Simulation summary

With PBEsol, harmonic, we obtain for CaSm2Ni2 in R-3m (element: Ca) a PBEsol rms displacement of Ca along one axis at 298 K of 0.145 Å.